The O self-interstitial in orthorhombic perovskite LaO3Tm was studied in HSE06 (remark: 4f levels left out), where its transition level above valence band (+2/+1) equals 0.08 eV, its transition level below conduction band (+2/+1) equals 6.37 eV, its transition level above valence band (+1/0) equals 0.37 eV, its transition level below conduction band (+1/0) equals 6.08 eV, its transition level above valence band (0/-2) equals 2.24 eV and its transition level below conduction band (0/-2) equals 4.21 eV.

A Zn-site vacancy in CdSb-type zinc monoarsenide was studied in HSE06 (remark: further charges may be stable), where its transition level above valence band (0/-1) equals 0.00 eV, its transition level below conduction band (0/-1) equals 0.90 eV, its transition level above valence band (-1/-2) equals 0.03 eV and its transition level below conduction band (-1/-2) equals 0.87 eV.

Within DD-RSH-CAM, C replacing O in orthorhombic-I hafnium oxide (space group Pbca) (site 8c at 0.13 0.71 0.37) is found to have a transition level above valence band (+4/+3) of 3.10 eV, a transition level below conduction band (+4/+3) of 3.90 eV, a transition level above valence band (-1/-2) of 4.45 eV and a transition level below conduction band (-1/-2) of 2.54 eV.

Within r2SCAN+rVV10 with HSE06 band edges, Cl on O's site in AsO2 (space group Pnma) (site 4c at 0.25 0.25 0.06) is found to have a transition level above valence band (+1/-1) of 3.09 eV and a transition level below conduction band (+1/-1) of 2.44 eV.